DFT results

At the r²SCAN level, sodalite-type Cd4Al6O12S shows a total magnetic moment per atom of 0.0 μB per atom.
At the r2SCAN+U+rVV10 level, Ca2FeO3I (P4/nmm) shows a total magnetic moment per atom of 0.0 μB per atom.
According to r²SCAN, WMoB6 (R3m) has a total magnetic moment per atom of 0.0 μB per atom.
According to r2SCAN+rVV10, CaCd2Sb2 (P-3m1) has a total magnetic moment per atom of 0.0 μB per atom.
At the GGA-PBE level, L10 PtHg shows a total magnetic moment per atom of 0.0 μB per atom.
At the GGA-PBE level, SrAu2Si2 (I4/mmm) shows a total magnetic moment per atom of 0.0 μB per atom.
According to r2SCAN+rVV10, AgNbSe3 (Cmcm) has a total magnetic moment per atom of 0.0 μB per atom.
According to r²SCAN, Pb3ZnTiGe4O14 (C2) has a total magnetic moment per atom of 0.0 μB per atom.